{"compound": "Cu2BiSbS2Cl4", "space_group": "Amm2", "method": "PET-MAD-S 1.6+D3(BJ) (machine-learned potential)", "enthalpy of formation [eV atom⁻¹]": -0.74}
{"compound": "As2Hf", "space_group": "Pnma, #62", "method": "HSE06 hybrid DFT", "remark": "doubtful: it includes the strain energy of another functional's geometry", "enthalpy of formation [eV atom⁻¹]": -0.90}
{"compound": "Ge4MgSr4Zn3", "space_group": "C2/m, #12", "method": "DFT (PBEsol)", "enthalpy of formation [eV atom⁻¹]": -0.52}
{"compound": "CHf2Sb", "space_group": "P63/mmc, #194", "method": "DFT (PBEsol)", "enthalpy of formation [eV atom⁻¹]": -0.82}
{"compound": "SSe7Sn3Ta", "space_group": "P3m1, #156", "method": "SCAN", "remark": "doubtful: it includes the strain energy of another functional's geometry", "enthalpy of formation [eV atom⁻¹]": -0.45}
{"compound": "Al23Ta4", "space_group": "P63/mmc, #194", "method": "SevenNet-0 (machine-learned potential)", "enthalpy of formation [eV atom⁻¹]": -0.17}
{"compound": "Mn2Ir2Co2GaSi", "space_group": "P-4m2", "method": "HSE06 hybrid DFT", "remark": "doubtful: it includes the strain energy of another functional's geometry", "enthalpy of formation [eV atom⁻¹]": -0.54}
{"compound": "GaIrRhZn", "space_group": "F-43m, #216", "method": "r2SCAN meta-GGA", "enthalpy of formation [eV atom⁻¹]": -0.55}
{"compound": "Hf2S3Se", "space_group": "Pm, #6", "method": "PET-OMAD-S (machine-learned potential)", "remark": "doubtful: it includes the strain energy of another functional's geometry", "enthalpy of formation [eV atom⁻¹]": -1.54}
{"compound": "BeOsSi", "space_group": "I4mm, #107", "method": "HSE06 hybrid DFT", "enthalpy of formation [eV atom⁻¹]": -0.64}
{"compound": "Ba2TiO2S2", "space_group": "P21/m", "method": "MACE-MPA-0 (machine-learned potential)", "enthalpy of formation [eV atom⁻¹]": -2.52}
{"compound": "Al2NiPt4Si3", "space_group": "Amm2, #38", "method": "r2SCAN meta-GGA", "remark": "doubtful: it includes the strain energy of another functional's geometry", "enthalpy of formation [eV atom⁻¹]": -0.48}
{"compound": "As3PSi4Ti2V2", "space_group": "I4mm, #107", "method": "DFT (PBEsol)", "enthalpy of formation [eV atom⁻¹]": -0.63}
{"compound": "IrRu2Sc", "space_group": "P4/mmm, #123", "method": "HSE06 hybrid DFT", "remark": "doubtful: it includes the strain energy of another functional's geometry", "enthalpy of formation [eV atom⁻¹]": -0.28}
{"compound": "Cd2SSnTe2", "space_group": "P-3m1, #164", "method": "HSE06 hybrid DFT", "remark": "doubtful: it includes the strain energy of another functional's geometry", "enthalpy of formation [eV atom⁻¹]": -0.36}
{"compound": "CoCr6Rh", "space_group": "P-4m2, #115", "method": "MACE-MPA-0 (machine-learned potential)", "enthalpy of formation [eV atom⁻¹]": 0.07}